First-principles data

With r2SCAN meta-GGA, we obtain for rhombohedral BiAlO$_3$ (R3c, no. 161) a bulk modulus of 133 GPa.
With r2SCAN meta-GGA, we obtain for HgHf2S4 (P-3m1) a cell volume per atom of 25.3 A^3/atom.
Calculations on genthelvite (Zn$_4$Be$_3$Si$_3$O$_{12}$S) with r2SCAN meta-GGA yield a D$_{calc}$ of 3.73 g/cc, a formation energy with respect to competing phases of -27 meV per atom and a cohesive energy (E$_{coh}$) of 5.49 eV atom⁻¹. As measured, Zn4Be3Si3O12S (P-43n) has a density of 3.66 g/cm³ (genthelvite).
With r2SCAN meta-GGA, we obtain for a (001) slab of cobalt gallium antimonide (Co$_2$GaSb) (C2/m, no. 12) (remark: on (001), next to Co) an activation barrier E$_a$ for dissociative adsorption of CH$_4$(g) calculated with the r2SCAN functional of 0.02 eV, a CH$_4$ dissociation barrier relative to the adsorbed molecule at the r2SCAN level of 0.57 eV, a TS energy for CH$_4$ bond scission calculated with the r2SCAN meta-GGA of 0.02 eV and an energy of dissociatively adsorbed CH$_4$ with adjacent fragments, using the r²SCAN functional of -0.45 eV.
Calculations on a (0001) slab of lithium tin telluride (LiSn$_2$Te$_3$) (R$\bar{3}$m, no. 166) with r2SCAN+rVV10 yield a vacuum work function of 5.15 eV.
Calculations on sodium mercury chloride (NaHgCl$_3$) (Pnma, no. 62) with r2SCAN+rVV10 yield a magnetic moment of 0.00 μB per atom.
Calculations on La$_4$Ir$_{11}$ intermetallic (P$\bar{3}$m1, no. 164) with revTPSS yield an E$_{form}$ of -0.40 eV atom⁻¹.
Calculations on a (0001)-oriented LuTc$_2$ Laves phase surface with RPBE yield a RPBE adsorption energy of N of -0.90 eV, a RPBE adsorption energy of O of -1.64 eV and a nitrogen adsorption energy minus oxygen adsorption energy calculated with the RPBE functional of 0.74 eV.
With r2SCAN meta-GGA, we obtain for a (201) slab of chromium boride (Cr$_3$B$_2$) (P4/mbm, no. 127) a γ$_{surf}$ of 2.97 J/m².
Calculations on lanthanum neptunium oxide (La$_2$NpO$_6$) (Fddd, no. 70) (spin polarization neglected) with r2SCAN meta-GGA yield an E$_{form}$ of -3.44 eV atom⁻¹.
Calculations on bismuth protactinium oxide (BiPaO$_4$) (I4$_1$/amd, no. 141) with HSE06 hybrid DFT yield a computed minimum direct band gap of 3.70 eV.
With r2SCAN meta-GGA, we obtain for rubidium lanthanum iridium oxide (Rb$_3$LaIrO$_6$) (P6$_3$/mmc, no. 194) a D$_{calc}$ of 5.24 g/cc, a formation energy with respect to competing phases of 52 meV per atom and a cohesive energy (E$_{coh}$) of 4.57 eV atom⁻¹.
Calculations on thallium gallium molybdenum oxide (TlGa$_3$Mo$_3$O$_{11}$) (P6$_3$mc, no. 186) with r2SCAN meta-GGA yield a bulk modulus of 182 GPa.
Calculations on the (01-15) surface of ZrRe2 (R-3m) with r2SCAN meta-GGA yield a vacuum work function of 3.77 eV.
Calculations on Sn$_2$SbTe (R$\bar{3}$m, no. 166) with r2SCAN+rVV10 yield a D$_{calc}$ of 6.80 g/cc, a formation energy with respect to competing phases of 34 meV per atom, a cohesive energy (E$_{coh}$) of 3.17 eV atom⁻¹ and a DOS(E$_F$) of 0.56 per eV per atom.
Calculations on Ti$_7$SnB$_{12}$Sb (P3m1, no. 156) with r2SCAN meta-GGA yield a max. atomic moment of 0.09 Bohr magnetons, a μ$_{0M}$ of 0.02 T, a magnitude of the spin polarization at the Fermi level of 13 % and an E(lowest non-FM order) − E(FM) of 4 meV per magnetic atom.
Calculations on Sr$_2$MgSe$_2$F$_2$ (I4/mmm, no. 139) with HSE06 hybrid DFT yield a computed energy gap of 3.47 eV.
Calculations on the (210) surface of RbInO2 (Pna21) with r2SCAN meta-GGA (remark: perhaps lowered by a distortion) yield a γ$_{surf}$ of 0.79 J/m².
With r2SCAN meta-GGA, we obtain for Fe2VAl (R3m) a bulk modulus of 237 GPa.
With r2SCAN+U, we obtain for nickel aluminum titanium oxide (NiAl$_2$TiO$_6$) (R3, no. 146) a formation energy with respect to competing phases of 35 meV per atom.
With a learned potential, on a structure that the potential relaxed and DFT didn't, we obtain for Co$_{18}$Ge$_{17}$B (Cm, no. 8) a V$_{MLIP}$ (MLIP-relaxed geometry, not DFT-relaxed) of 13.36 A^3/atom, an E$_f$ (MLIP energy and geometry, not DFT-relaxed) of -0.181 eV atom⁻¹ and a ML-potential decomposition energy (negative if stable, structure relaxed by the potential and not by DFT) of 51 meV per atom.
Calculations on the $\mathrm{He_{i}}$ defect in scandium tantalum gallium carbide (Sc$_2$TaGaC$_2$) (P6$_3$/mmc, no. 194) with r2SCAN meta-GGA yield a He binding energy (one added atom) of -1.07 eV and a volume change on inserting one He atom of 1.8 Å3.
Calculations on a (0001)-oriented Hf$_2$AlN MAX phase surface (P6$_3$/mmc, no. 194) with r2SCAN meta-GGA yield an E$_{ad}$ (intact H$_2$O, r2SCAN) of -0.80 eV.
With G0W0 from r2SCAN (with r2SCAN's spin-orbit coupling added), we obtain for LuBi(BO$_3$)$_2$ (R$\bar{3}$, no. 148) a computed G0W0+SOC direct band gap of 5.14 eV and a computed G0W0+SOC direct–fundamental gap difference of 0.16 eV.